Tc₂VGe (Fm3̄m) was studied in r2SCAN+rVV10, where its average volume per atom equals 13.6 A^3/atom.
Zr₄C₃ (I4₁32) was studied in r2SCAN, where its average volume per atom equals 15.0 A^3/atom.